MACE-MPA-0 (machine-learned potential) gives NaSr2InI4Br2 (P1) a VRH shear modulus G of 4.76 GPa, a VRH Young's modulus of 12.94 GPa, a Γ-point frequency of the computational cell's topmost phonon branch of 144.6 cm^-1, a ΔE_mix vs. R3 NaSr2InBr6 and R3 NaSr2InI6 of 7.080 meV/atom, a polycrystalline Poisson's ratio ν (Hill average) of 0.359 and a polycrystalline longitudinal sound velocity of 2.410 km/s.

SevenNet-l3i5 (machine-learned potential) predicts that V2Pd5Rh (No. 139) has a VRH shear modulus G of 74.84 GPa, a VRH Young's modulus of 199.2 GPa, a c11 of 323.3 GPa, a c12 of 107.5 GPa, a c13 of 157.6 GPa and a c33 of 271.7 GPa.

GGA-PBEsol gives W2Ru3Al3 (No. 187) a VRH shear modulus G of 72.44 GPa, a VRH Young's modulus of 196.9 GPa, a c11 of 335.8 GPa, a c12 of 164.9 GPa, a c13 of 170.0 GPa and a c33 of 423.6 GPa.

PET-OMat-S (machine-learned potential) gives K2ZnGeCl6 (No. 146) a VRH shear modulus G of 3.32 GPa, a VRH Young's modulus of 8.74 GPa, a c11 of 16.24 GPa, a c12 of 7.90 GPa, a c13 of 5.57 GPa and a c33 of 7.75 GPa.

PET-OMAD-S (machine-learned potential) gives Nb3Pd (No. 223) a VRH shear modulus G of 68.19 GPa, a VRH Young's modulus of 181.3 GPa, a c11 of 314.1 GPa, a c12 of 108.4 GPa, a c44 of 51.49 GPa and a polycrystalline Poisson's ratio ν (Hill average) of 0.329.

GGA-PBEsol predicts that CsTlZrF6 (No. 149) has a VRH shear modulus G of 5.37 GPa, a VRH Young's modulus of 14.44 GPa, a polycrystalline Poisson's ratio ν (Hill average) of 0.345, a polycrystalline longitudinal sound velocity of 2.318 km/s and a polycrystalline shear wave velocity of 1.129 km/s.

MACE-MPA-0 (machine-learned potential) gives TiWSi2O8 (No. 44) a VRH shear modulus G of 108.4 GPa, a VRH Young's modulus of 281.4 GPa, a Γ-point frequency of the computational cell's topmost phonon branch of 835.6 cm^-1, a polycrystalline Poisson's ratio ν (Hill average) of 0.298, a polycrystalline longitudinal sound velocity of 7.968 km/s and a polycrystalline shear wave velocity of 4.272 km/s.

GFN1-xTB (tight binding) predicts that Ga4PAs2Sb (I-42m) has a VRH shear modulus G of 29.65 GPa, a VRH Young's modulus of 76.28 GPa, a c11 of 86.92 GPa, a c12 of 45.36 GPa, a c13 of 46.18 GPa and a c33 of 86.37 GPa.

PET-MAD-S 1.6 (machine-learned potential) gives D022 TaPt3 a VRH shear modulus G of 108.2 GPa, a VRH Young's modulus of 279.3 GPa, a c11 of 317.4 GPa, a c12 of 175.5 GPa, a c13 of 163.0 GPa and a c33 of 366.2 GPa.

DFT-LDA gives BaTe3 (C2/m) (remark: doubtful: the cell is unstable against strain in DFT) a VRH shear modulus G of 11.55 GPa, a VRH Young's modulus of 30.56 GPa, a polycrystalline Poisson's ratio ν (Hill average) of 0.323, a polycrystalline longitudinal sound velocity of 2.649 km/s, a polycrystalline shear wave velocity of 1.353 km/s and a Debye temperature from elastic constants of 139.0 K.

PET-MAD-S 1.6 (machine-learned potential) gives CaZnGa4O8 (No. 216) a VRH shear modulus G of 53.35 GPa, a VRH Young's modulus of 145.1 GPa, a Γ-point frequency of the computational cell's topmost phonon branch of 752.5 cm^-1, a ΔE_mix vs. Fd-3m ZnGa2O4 and Fd-3m CaGa2O4 of 16.82 meV/atom, a polycrystalline Poisson's ratio ν (Hill average) of 0.360 and a polycrystalline longitudinal sound velocity of 6.651 km/s.

SevenNet-l3i5 (machine-learned potential) gives MgGdCu2 (No. 225) a VRH shear modulus G of 23.82 GPa, a VRH Young's modulus of 63.92 GPa, a c11 of 96.83 GPa, a c12 of 52.67 GPa, a c44 of 25.05 GPa and a polycrystalline Poisson's ratio ν (Hill average) of 0.342.